LiTmSn (space group P63mc) by DFT-r2SCAN → volume-specific absorption cross-section σ_abs/V of a small sphere in H₂O (400–700 nm) 17 μm²/μm³, volume-specific absorption cross-section σ_abs/V of a small sphere in H₂O (700–1350 nm) 3.7 μm²/μm³
YTe5 (space group Cmcm) by r2SCAN+rVV10 → volume-specific absorption cross-section σ_abs/V of a small sphere in H₂O (400–700 nm) 26 μm²/μm³, volume-specific absorption cross-section σ_abs/V of a small sphere in H₂O (700–1350 nm) 4.0 μm²/μm³
Ca2Au2InGa3 (space group Cm) by DFT-r2SCAN → volume-specific absorption cross-section σ_abs/V of a small sphere in H₂O (400–700 nm) 13 μm²/μm³, volume-specific absorption cross-section σ_abs/V of a small sphere in H₂O (700–1350 nm) 5.9 μm²/μm³
ScTa2Ru5B2 (space group Cmmm) by DFT-r2SCAN → volume-specific absorption cross-section σ_abs/V of a small sphere in H₂O (400–700 nm) 6.6 μm²/μm³, volume-specific absorption cross-section σ_abs/V of a small sphere in H₂O (700–1350 nm) 2.2 μm²/μm³